Simulation summary

formula  symmetry  system  functional  remark  effective activation energy at 300 °C of diffusion by the Re interstitial, formation plus migration (along b) [eV]
Al<sub>6</sub>Re  Cmcm  0.2 atomic percent excess rhenium  r2SCAN + dilute-defect thermodynamics  this method missed its lab check on diffusion in compounds; a lower path may exist  2.53